At the TASK level, Be substituting for C in C (space group Fd-3m) (1 in 54) (remark: doubtful: the moment doesn't fit the electron count, so bands are partly filled on this k-mesh) shows a reflectance at 589 nm of 10.84 %, a refractive index at 589 nm of 1.011, an extinction coefficient at 589 nm of 0.701, a refractive index at 193 nm of 2.665 and an extinction coefficient at 193 nm of 0.137.